HSE06 predicts that the Mg-Sc-Zn compound Mg2ScZn (P4mm, tetragonal) has a density of states within about 0.4 eV of the Fermi level of 0.477 states/eV per atom.

HISS gives the Ru-Co-Al compound Ru2CoAl3 (P4/nmm, tetragonal) a density of states within about 0.4 eV of the Fermi level of 0.325 states/eV per atom.

LDA gives a neutral vacancy on the carbon sublattice (VC) (site 3 of 6) in zirconium tantalum carbide ZrTaC2 (P3m1, trigonal) (36-atom cell) a density of states within about 0.4 eV of the Fermi level of 0.237 states/eV per atom.

GFN1-xTB (tight binding) gives a neutral silicon-on-carbon antisite (SiC) (site 4 of 6) in ordered Ge2.5Si1.5C3 (P1, triclinic) (28-atom cell) a density of states within about 0.4 eV of the Fermi level of 0.083 states/eV per atom.

BLYP predicts that a neutral vacancy on the copper sublattice (VCu) (site 3 of 3) in Ni-Cu compound NiCu3 (C2/m, monoclinic) (32-atom cell) has a density of states within about 0.4 eV of the Fermi level of 0.514 states/eV per atom.

r2SCAN gives platinum on the gold site (PtAu) in Hf-Co-Au compound Hf3Co2Au3 (P-62m, hexagonal) (1 in 9) a density of states within about 0.4 eV of the Fermi level of 0.583 states/eV per atom.

AM05 predicts that the hafnium silver germanide HfAgGe2 (P4/nmm, tetragonal) has a density of states within about 0.4 eV of the Fermi level of 0.382 states/eV per atom.

PBEsol predicts that a neutral copper-on-platinum antisite (CuPt) in Pt-Cu-Al compound PtCu2Al (I-4m2, tetragonal) (32-atom cell) has a density of states within about 0.4 eV of the Fermi level of 0.350 states/eV per atom.

r2SCAN predicts that vanadium on the niobium site in La-Nb-Al compound LaNb2Al4 (I4/mmm, tetragonal) (1 in 8) has a density of states within about 0.4 eV of the Fermi level of 0.691 states/eV per atom.

r2SCAN gives a neutral native gold interstitial (Au_i) in barium nickel gold arsenide Ba2NiAuAs2 (P-6m2, hexagonal) (24-atom cell) (remark: doubtful: a label or description may not fit the structure that was computed) a density of states within about 0.4 eV of the Fermi level of 0.321 states/eV per atom.

PBEsol predicts that a neutral platinum-on-zirconium antisite (PtZr) in zirconium platinum arsenide ZrPt5As (P4/mmm, tetragonal) (28-atom cell) has a density of states within about 0.4 eV of the Fermi level of 0.441 states/eV per atom.

HSE06 predicts that a neutral vacancy on the titanium sublattice (VTi) (site 4 of 5) in Ti-Ag-Zn compound Ti12AgZn3 (P4/mmm, tetragonal) (32-atom cell) has a density of states within about 0.4 eV of the Fermi level of 0.924 states/eV per atom.

r2SCAN predicts that the Li-Cd-Ti compound Li2Cd2Ti (P4/m, tetragonal) has a density of states within about 0.4 eV of the Fermi level of 0.482 states/eV per atom, a spin polarisation near the Fermi level of 31.23 % and a largest spin moment on one atom of 1.443 μB.

r2SCAN gives a neutral Mo vacancy in Nb2MoRu9 (P4/mmm) (48-atom cell) a density of states within about 0.4 eV of the Fermi level of 1.069 states/eV per atom.

LDA predicts that a neutral gallium-on-ruthenium antisite (GaRu) in Ru-Pt-Ga compound RuPtGa2 (P4/mmm, tetragonal) (32-atom cell) (remark: doubtful: the average over energy may be far from the value at the Fermi level itself, and can even change the other way) has a density of states within about 0.4 eV of the Fermi level of 0.349 states/eV per atom.

r2SCAN predicts that Au4GeSb3 (Pm-3m) has a density of states within about 0.4 eV of the Fermi level of 0.443 states/eV per atom.

TM gives the Ag-Al compound Ag5Al7 (P2/m, monoclinic) a density of states within about 0.4 eV of the Fermi level of 0.343 states/eV per atom.

HISS predicts that yttrium on the platinum site (YPt) in L10 CoPt (1 in 16) (remark: doubtful: it relaxed to a cell whose proportions differ from the given one's by over 8%) has a density of states within about 0.4 eV of the Fermi level of 0.273 states/eV per atom, a spin polarisation near the Fermi level of -34.85 %, a net spin moment of the cell of 42.84 μB and a largest spin moment on one atom of 2.580 μB.

LDA gives germanium on the aluminum site (GeAl) in Mn-Al compound MnAl (Pm-3m, cubic) (1 in 16) a density of states within about 0.4 eV of the Fermi level of 0.979 states/eV per atom, a spin polarisation near the Fermi level of -40.94 %, a net spin moment of the cell of 45.54 μB and a largest spin moment on one atom of 2.997 μB.

r2SCAN+SOC predicts that silicon on the gallium site (SiGa) (next to 2 N) in Ga4NAs3 (Amm2, orthorhombic) (1 in 16) has a density of states within about 0.4 eV of the Fermi level of 0.092 states/eV per atom.

PBEsol predicts that a neutral vacancy on the sulfur sublattice (VS) (site 2 of 2) in Y8As3PS4 (R-3m, rhombohedral) (32-atom cell) has a density of states within about 0.4 eV of the Fermi level of 0.335 states/eV per atom.

r2SCAN+rVV10 predicts that zirconium on the vanadium site (Zr_V) (15-fold site) in V-Cr compound V6Cr7 (R-3m, rhombohedral) (1 in 24) has a density of states within about 0.4 eV of the Fermi level of 0.970 states/eV per atom.

PBEsol gives chromium on the molybdenum site (CrMo) (14-fold site) in Nb-Mo-Fe compound Nb4Mo3Fe (Pmmm, orthorhombic) (1 in 12) a density of states within about 0.4 eV of the Fermi level of 0.717 states/eV per atom, a spin polarisation near the Fermi level of 6.15 % and a largest spin moment on one atom of 0.458 μB.

WC gives the Ba-Ca-Mg-Au compound BaCaMg4Au6 (I4/mmm, tetragonal) a density of states within about 0.4 eV of the Fermi level of 0.409 states/eV per atom.

LDA gives tungsten on the copper site (WCu) in L12 AuCu3 (1 in 24) a density of states within about 0.4 eV of the Fermi level of 0.403 states/eV per atom.

LAK gives a neutral zirconium-on-bismuth antisite (ZrBi) in Hf-Zr-Al-Bi compound Hf3Zr3AlBi2 (P-62m, hexagonal) (27-atom cell) a density of states within about 0.4 eV of the Fermi level of 0.559 states/eV per atom.

HISS predicts that ruthenium on the zirconium site (RuZr) (8-fold site) in Mn5Si3-type Zr5Si3 (P63/mcm, hexagonal) (5% Ru) has a density of states within about 0.4 eV of the Fermi level of 0.409 states/eV per atom.

HSE06 predicts that a neutral argon interstitial (Ar_i) in Ca-Au-Zn compound Ca4AuZn (P4/mmm, tetragonal) (24-atom cell) has a density of states within about 0.4 eV of the Fermi level of 0.592 states/eV per atom.

PBEsol predicts that the Sc-Ru-Ni-Zn compound ScRuNiZn (F-43m, cubic) has a density of states within about 0.4 eV of the Fermi level of 0.700 states/eV per atom.

WC gives a neutral Pd interstitial in PdAu6 (P4/mmm) (28-atom cell) a density of states within about 0.4 eV of the Fermi level of 0.307 states/eV per atom.

vdW-DF3-opt1 gives scandium on the tantalum site (ScTa) in Ta-Rh-Al compound Ta2RhAl3 (P63/mmc, hexagonal) (1 in 12) a density of states within about 0.4 eV of the Fermi level of 0.631 states/eV per atom.

r2SCAN+SOC gives the Nb-Rh-Al compound Nb2RhAl3 (P63/mmc, hexagonal) a density of states within about 0.4 eV of the Fermi level of 0.555 states/eV per atom.